DFT results

compound  case  functional  remark  ΔE_rxn per molecule (vs uncoated surface + gas, negative if favourable) [eV]
bare AlN(10-10)  ordered monolayer of the sulfonic acid C18H38O3S (R-SO3H → RSO3* + H*, R = octadecyl, H* on a surface anion), 4.32 molecules per nm², 2 per cell  BEEF-vdW on rev-vdW-DF2 geometries  not checked against measurements  -5.20